B-Nb2O5 (C2/c); optB88-vdW//rev-vdW-DF2 (remark: not checked against measurements; has imaginary modes); harmonic enthalpy of formation at 298 K (from solid Nb and O2 gas at 1 bar): -2.893 eV/atom